zinc blende SiGe(110) slab, hydrogen-terminated film, 11.8 Å thick by r2SCAN -> γ (relative to bulk and molecular H2) 0.231 J m-2